Simulation summary

bare La2O3(0001) in its hexagonal phase, band of the Hf-Cl stretch of Cl bonded to Hf and La (one mode per cell) at the reacting site after the step HfCl4 → HfCl3* + Cl*, cell area 1.2 nm² by rev-vdW-DF2 (remark: not checked against measurements; other bonds also changed, which the equation doesn't show; the product may have lower forms) -> infrared intensity (per cell, field normal to the surface) 0.5 km/mol
Q³ α-cristobalite SiO2(101) surface (4.9 SiOH nm⁻²), band of the Si-O stretch of OH bonded to Si (mixed with the motion of the slab's own bonds; bend of OH bonded to Si; the higher in wavenumber of 2 such; 6 modes per cell) at the reacting site after the step Hf-O-H* + ZrCl4 → Hf-O-ZrCl3* + HCl (earlier: HfCl4 binds at O-H and loses Cl as HCl, then H2O replaces the grafted group's Cl with OH, releasing HCl (three times)), cell area 1.6 nm² by PBEsol (remark: not checked against measurements; the product may have lower forms; rough, from few k-points) -> infrared intensity (per cell, summed over both in-plane directions) 300 km/mol